trigonal Ca2CsNH2 (P-3m1), (0001) slab by r²SCAN+rVV10 => WF 2.07 eV
rhombohedral BiNaO3 (R3c) by HSE06 => calculated min. direct gap 1.40 eV
TbPdTl (P-62m), (10-11) surface by r²SCAN => surface energy per unit area 1.12 J m⁻²
fluorite-type CoSi2 (Fm-3m), (110) surface, no spin by PBEsol => surface energy per unit area 2.01 J m⁻²
monoclinic PtNi2 (C2/m) by r²SCAN => ρ 13.84 g/cm^3, cohesion energy 5.08 eV per atom, density of states at the Fermi energy 0.724 per eV per atom
cubic InNbCo2 (Fm-3m) by r²SCAN => shear elastic modulus 92 GPa, Young's modulus 237 GPa
trigonal CaLi2O2 (P-3m1) by QSGW with the vertex => vertex-corrected QSGW band gap 8.44 eV, smallest direct gap in vertex-corrected quasiparticle self-consistent GW 8.44 eV
ScTi2N2 (R-3m), (01-18) surface by r²SCAN => WF 2.92 eV